Calculated properties

When AlWCO (P3m1) (on the lattice of AlWCN) is calculated with LAK, the D(E) averaged from about 0.2 eV below to about 0.2 eV above EF is 0.504 states/eV per atom and the average electron speed at the Fermi level is 2.703 10⁵ m/s. We ran MS2 on L21 ScAu2Al (same cell size and shape as ScAu2In) and found that its D(E) averaged from about 0.2 eV below to about 0.2 eV above EF is 0.451 states/eV per atom and its average electron speed at the Fermi level is 7.354 10⁵ m/s.